First-principles data

PBE+D3(BJ) predicts that HfW3S8 (P-6m2) has a volume of 18 Å³/atom.